Calculated properties

Crystal  Space group  Theory  Remark  Highest zone-center phonon [cm⁻¹]
SrMg$_5$ intermetallic  P6/mmm, no. 191  HSE12s  without LO-TO splitting  278